Task: estimate the rSCAN result for CrRh4 (I4/m) (remark: doubtful: it includes the strain energy of another functional's geometry).
Answer: formation energy -0.09 eV/atom

Task: estimate the HSE06 result for Ge (P43212) (+1.5% biaxial strain in the (100) plane) (remark: doubtful: the k-mesh, or the interpolation on it, may be too coarse).
Answer: strong-absorption onset (α = 10 μm⁻¹) 1.649 eV

Q: What does PBEsol give for BrCl6Cs (C2/m)?
A: The directionally averaged hole effective mass (harmonic mean) is 1.160 m0.

Task: estimate the GLLB-SC result for C14H12N2O4 (P-1) (at 1.5 GPa) (remark: doubtful: the cell's symmetry or starting geometry may have kept it from a lower structure).
Answer: calculated minimum direct energy gap 4.059 eV

Q: What does PBEsol give for FeHf4Zn3 (P4/mmm) (AFM stacking of FM (001) layers)?
A: The net spin moment is 0.00 μ_B/atom.

Task: estimate the SevenNet-l3i5 (machine-learned potential) result for TiCo2Ni (I-4m2).
Answer: C44 96.15 GPa, polycrystalline Poisson's ratio ν (Hill average) 0.366, aggregate compressional wave velocity V_P 5.556 km s⁻¹, speed of sound (shear waves, polycrystal) 2.554 km s⁻¹ and Θ_D (elastic) 378.9 K

Q: What does HSE06@PBE give for Al5As6Ga (Pmm2) ((001) biaxial strain, ε = +2.4%)?
A: The calculated minimum direct energy gap is 1.795 eV.

Task: estimate the r²SCAN result for NbSe4Y (C2/c).
Answer: density 5.528 g/cm^3, mean nearest-neighbour (NN) spacing 2.577 Å, unit cell dimension a 8.160 Å, b 14.16 Å, lattice constant c 6.440 Å and β angle of the conventional unit cell 126.5 °